Calculated properties

With GGA-PBEsol, we obtain for CoNiSi2 in Pmn2_1, #31 a volume of 11.6 Å³ per atom.